{"formula": "solution-phase reaction H3PO4 + GaCl2(AsH2)(H2O) → P(O)(OH)2(OGaCl2(H2O)) + AsH3 (solvent: water)", "case": "undissociated species, c = 1 mol/L, pure H2O as implicit solvent only", "xc": "LC-ωPBE-D3(BJ)/SMD//B3LYP-D4", "remark": "checked against only a few measurements", "Gibbs free energy change for the reaction at 25 °C [kJ/mol]": -30.9}
{"formula": "reaction of Br2 with Ga(OH)2(SbH2)(H2O) in water to give SbH2Br and GaBr(OH)2(H2O)", "case": "undissociated species, c = 1 mol/L, pure H2O as implicit solvent only", "xc": "ωB97M-V/SMD//B3LYP-D4", "remark": "checked against only a few measurements", "Gibbs free energy change for the reaction at 25 °C [kJ/mol]": -259.1, "ΔrE (electronic) [kJ/mol]": -259.1}
{"formula": "reaction H2O + Ti(OH)3(OSi(OH)3) → Si(OH)4 + Ti(OH)4 in aqueous solution", "case": "undissociated species, c = 1 mol/L, pure H2O as implicit solvent only", "xc": "LC-ωPBE-D3(BJ)/SMD//B3LYP-D4", "remark": "checked against only a few measurements", "Gibbs free energy change for the reaction at 25 °C [kJ/mol]": 4.8}
{"formula": "the aqueous reaction Si(OH)(CH3)2(OSi(OH)3) + HF → SiF(OH)(CH3)2 + Si(OH)4", "case": "undissociated molecules at 1 mol/L in pure water, no explicit solvent", "xc": "PBE0-D3(BJ)/SMD//B3LYP-D4", "remark": "checked against only a few measurements; the continuum hydrates HF too weakly", "Gibbs free energy change for the reaction at 25 °C [kJ/mol]": -37.1}
{"formula": "solution-phase reaction H2SO4 + Si(OH)3(OSiH3) → Si(OH)3(OS(O)2(OH)) + SiH3(OH) (solvent: water)", "case": "undissociated species, c = 1 mol/L, pure H2O as implicit solvent only", "xc": "r²SCAN-D4/SMD//B3LYP-D4", "remark": "checked against only a few measurements", "Gibbs free energy change for the reaction at 25 °C [kJ/mol]": 19.0}
{"formula": "reaction of HF with GeHF(GeH3)2 in water to give GeHF2(GeH3) and GeH4", "case": "undissociated species, c = 1 mol/L, pure H2O as implicit solvent only", "xc": "r²SCAN-D4/SMD//B3LYP-D4", "remark": "checked against only a few measurements; the continuum hydrates HF too weakly", "Gibbs free energy change for the reaction at 25 °C [kJ/mol]": -42.4}
{"formula": "reaction of HCl with Ge(OH)3(OGeF3) in water to give GeF3Cl and Ge(OH)4", "case": "undissociated species, c = 1 mol/L, pure H2O as implicit solvent only", "xc": "PBE0-D3(BJ)/SMD//B3LYP-D4", "remark": "checked against only a few measurements", "Gibbs free energy change for the reaction at 25 °C [kJ/mol]": -25.4}
{"formula": "reaction of HF with SiH2(SiH3)2 in water to give SiH2F(SiH3) and SiH4", "case": "undissociated species, c = 1 mol/L, pure H2O as implicit solvent only", "xc": "DLPNO-CCSD(T)/CBS//B3LYP-D4 plus ωB97M-V/SMD solvation", "remark": "checked against only a few measurements; the continuum hydrates HF too weakly", "Gibbs free energy change for the reaction at 25 °C [kJ/mol]": -98.3}
{"formula": "the aqueous reaction H2O2 + GeH(GeH3)2(SiH3) → H2O + GeH(GeH3)(SiH3)(OGeH3)", "case": "undissociated molecules at 1 mol/L in pure water, no explicit solvent", "xc": "ωB97M-V/C-PCM//B3LYP-D4", "remark": "checked against only a few measurements", "Gibbs free energy change for the reaction at 25 °C [kJ/mol]": -326.5}
{"formula": "reaction H2O + Ge(OH)3(OGeF2(OH)) → GeF2(OH)2 + Ge(OH)4 in aqueous solution", "case": "undissociated species, c = 1 mol/L, pure H2O as implicit solvent only", "xc": "LC-ωPBE-D3(BJ)/SMD//B3LYP-D4", "remark": "checked against only a few measurements", "Gibbs free energy change for the reaction at 25 °C [kJ/mol]": -7.5}
{"formula": "reaction of H2O2 with GeHF(GeH3)2 in water to give H2O and GeHF(GeH3)(OGeH3)", "case": "undissociated species, c = 1 mol/L, pure H2O as implicit solvent only", "xc": "LC-ωPBE-D3(BJ)/SMD//B3LYP-D4", "remark": "checked against only a few measurements", "Gibbs free energy change for the reaction at 25 °C [kJ/mol]": -366.1}
{"formula": "the aqueous reaction H3PO4 + Si(OH)2(GeH3)2 → Si(OH)2(GeH3)(OP(O)(OH)2) + GeH4", "case": "undissociated molecules at 1 mol/L in pure water, no explicit solvent", "xc": "ωB97M-V/C-PCM//B3LYP-D4", "remark": "checked against only a few measurements", "Gibbs free energy change for the reaction at 25 °C [kJ/mol]": -111.5}
{"formula": "reaction of HF with Si(NH2)(NHSiH3)3 in water to give SiF(NHSiH3)3 and NH3", "case": "undissociated species, c = 1 mol/L, pure H2O as implicit solvent only", "xc": "PBE0-D3(BJ)/SMD//B3LYP-D4", "remark": "checked against only a few measurements; the continuum hydrates HF too weakly", "Gibbs free energy change for the reaction at 25 °C [kJ/mol]": -86.0}
{"formula": "the aqueous reaction HF + Si(OH)(SiH3)2(OSiH3) → SiF(OH)(SiH3)(OSiH3) + SiH4", "case": "undissociated molecules at 1 mol/L in pure water, no explicit solvent", "xc": "r²SCAN-D4/SMD//B3LYP-D4", "remark": "checked against only a few measurements; the continuum hydrates HF too weakly", "Gibbs free energy change for the reaction at 25 °C [kJ/mol]": -159.2}
{"formula": "reaction of H2O with GeH2(OH)(GeH3) in water to give GeH4 and GeH2(OH)2", "case": "undissociated species, c = 1 mol/L, pure H2O as implicit solvent only", "xc": "DLPNO-CCSD(T)/CBS//B3LYP-D4 plus ωB97M-V/SMD solvation", "remark": "checked against only a few measurements", "Gibbs free energy change for the reaction at 25 °C [kJ/mol]": -14.8}
{"formula": "reaction of H2O with GeH(OH)2(SiH3) in water to give H2 and Ge(OH)3(SiH3)", "case": "undissociated species, c = 1 mol/L, pure H2O as implicit solvent only", "xc": "ωB97M-V/SMD//B3LYP-D4", "remark": "checked against only a few measurements", "Gibbs free energy change for the reaction at 25 °C [kJ/mol]": -24.1, "ΔrE (electronic) [kJ/mol]": -11.9}
{"formula": "reaction HF + Sn(OH)3(NHSn(OH)3) → Sn(OH)3(NH2) + SnF(OH)3 in aqueous solution", "case": "undissociated species, c = 1 mol/L, pure H2O as implicit solvent only", "xc": "PBE0-D3(BJ)/SMD//B3LYP-D4", "remark": "checked against only a few measurements; the continuum hydrates HF too weakly", "Gibbs free energy change for the reaction at 25 °C [kJ/mol]": -40.6}
{"formula": "the aqueous reaction CH3C(O)OOH + H16Si10 (SMILES [SiH2]1[SiH]2[SiH2][SiH]3[SiH2][SiH]1[SiH2][SiH]([SiH2]2)[SiH2]3) → CH3COOH + H16OSi10 (SMILES O1[SiH2][SiH]2[SiH2][SiH]3[SiH2][SiH]1[SiH2][SiH]([SiH2]2)[SiH2]3)", "case": "undissociated molecules at 1 mol/L in pure water, no explicit solvent", "xc": "ωB97M-V/C-PCM//B3LYP-D4", "remark": "checked against only a few measurements", "Gibbs free energy change for the reaction at 25 °C [kJ/mol]": -466.9}
{"formula": "solution-phase reaction CH3COOH + SiF(NH2)2(NHSiH3) → SiF(NH2)2(OC(O)(CH3)) + SiH3(NH2) (solvent: water)", "case": "undissociated species, c = 1 mol/L, pure H2O as implicit solvent only", "xc": "DLPNO-CCSD(T)/CBS//B3LYP-D4 plus ωB97M-V/SMD solvation", "remark": "checked against only a few measurements", "Gibbs free energy change for the reaction at 25 °C [kJ/mol]": -17.0}
{"formula": "reaction of SiF(NHSiH3)3 with H2O in water to give SiH3(NH2) and SiF(OH)(NHSiH3)2", "case": "undissociated species, c = 1 mol/L, pure H2O as implicit solvent only", "xc": "DLPNO-CCSD(T)/CBS//B3LYP-D4 plus ωB97M-V/SMD solvation", "remark": "checked against only a few measurements", "Gibbs free energy change for the reaction at 25 °C [kJ/mol]": -34.3}
{"formula": "the aqueous reaction HOCl + GeH2(SiH3)2 → HCl + GeH2(SiH3)(OSiH3)", "case": "undissociated molecules at 1 mol/L in pure water, no explicit solvent", "xc": "PBE0-D3(BJ)/SMD//B3LYP-D4", "remark": "checked against only a few measurements", "Gibbs free energy change for the reaction at 25 °C [kJ/mol]": -313.6}
{"formula": "aqueous reaction HOOCCOOH + Zn(OH)(OIn(OH)2(H2O))(H2O)2 → Zn(OH)(OC(O)(C(O)(OH)))(H2O)2 + In(OH)3(H2O)", "case": "undissociated species, c = 1 mol/L, pure H2O as implicit solvent only", "xc": "LC-ωPBE-D3(BJ)/SMD//B3LYP-D4", "remark": "checked against only a few measurements", "Gibbs free energy change for the reaction at 25 °C [kJ/mol]": -13.8}
{"formula": "the aqueous reaction SiHF3 + H2O2 → H2O + SiF3(OH)", "case": "undissociated molecules at 1 mol/L in pure water, no explicit solvent", "xc": "PBE0-D3(BJ)/SMD//B3LYP-D4", "remark": "checked against only a few measurements", "Gibbs free energy change for the reaction at 25 °C [kJ/mol]": -437.4}
{"formula": "reaction of NH3 with GeH2(GeH3)2 in water to give H2 and GeH(NH2)(GeH3)2", "case": "undissociated species, c = 1 mol/L, pure H2O as implicit solvent only", "xc": "LC-ωPBE-D3(BJ)/SMD//B3LYP-D4", "remark": "checked against only a few measurements", "Gibbs free energy change for the reaction at 25 °C [kJ/mol]": 36.0}
{"formula": "reaction H2SO4 + W(O)2(OH)(OW(O)2(OH)) → W(O)2(OH)(OS(O)2(OH)) + W(O)2(OH)2 in aqueous solution", "case": "undissociated species, c = 1 mol/L, pure H2O as implicit solvent only", "xc": "PBE0-D3(BJ)/SMD//B3LYP-D4", "remark": "checked against only a few measurements", "Gibbs free energy change for the reaction at 25 °C [kJ/mol]": 27.9}
{"formula": "the aqueous reaction H2O + Sn(OH)3(OGa(OH)2(H2O)) → Ga(OH)3(H2O) + Sn(OH)4", "case": "undissociated molecules at 1 mol/L in pure water, no explicit solvent", "xc": "LC-ωPBE-D3(BJ)/SMD//B3LYP-D4", "remark": "checked against only a few measurements", "Gibbs free energy change for the reaction at 25 °C [kJ/mol]": -0.8}
{"formula": "the aqueous reaction B(NH2)2(NHB(OH)2) + H2O → B(NH2)3 + B(OH)3", "case": "undissociated molecules at 1 mol/L in pure water, no explicit solvent", "xc": "r²SCAN-D4/SMD//B3LYP-D4", "remark": "checked against only a few measurements", "Gibbs free energy change for the reaction at 25 °C [kJ/mol]": -37.8}
{"formula": "reaction SiF4 + H3PO4 → HF + SiF3(OP(O)(OH)2) in water", "case": "undissociated species, c = 1 mol/L, pure H2O as implicit solvent only", "xc": "LC-ωPBE-D3(BJ)/SMD//B3LYP-D4", "remark": "checked against only a few measurements; the continuum hydrates HF too weakly", "Gibbs free energy change for the reaction at 25 °C [kJ/mol]": 32.5}
{"formula": "reaction of HF with GeH2(OH)(GeH3) in water to give H2O and GeH2F(GeH3)", "case": "undissociated species, c = 1 mol/L, pure H2O as implicit solvent only", "xc": "LC-ωPBE-D3(BJ)/SMD//B3LYP-D4", "remark": "checked against only a few measurements; the continuum hydrates HF too weakly", "Gibbs free energy change for the reaction at 25 °C [kJ/mol]": -33.4}
{"formula": "reaction of H2O with Si(OH)(OSiH3)(NHSiH3)2 in water to give SiH3(OH) and Si(OH)2(NHSiH3)2", "case": "undissociated species, c = 1 mol/L, pure H2O as implicit solvent only", "xc": "PBE0-D3(BJ)/SMD//B3LYP-D4", "remark": "checked against only a few measurements", "Gibbs free energy change for the reaction at 25 °C [kJ/mol]": 9.7}
{"formula": "reaction of H2O with SiCl(OH)2(NHSiH3) in water to give SiH3(NH2) and SiCl(OH)3", "case": "undissociated species, c = 1 mol/L, pure H2O as implicit solvent only", "xc": "ωB97M-V/SMD//B3LYP-D4", "remark": "checked against only a few measurements", "Gibbs free energy change for the reaction at 25 °C [kJ/mol]": -34.1, "ΔrE (electronic) [kJ/mol]": -19.5}
{"formula": "aqueous reaction Si(NH2)3(N(SiH3)2) + H2SO4 → Si(NH2)3(OS(O)2(OH)) + SiH3(NHSiH3)", "case": "undissociated species, c = 1 mol/L, pure H2O as implicit solvent only", "xc": "DLPNO-CCSD(T)/CBS//B3LYP-D4 plus ωB97M-V/SMD solvation", "remark": "checked against only a few measurements", "Gibbs free energy change for the reaction at 25 °C [kJ/mol]": -118.1}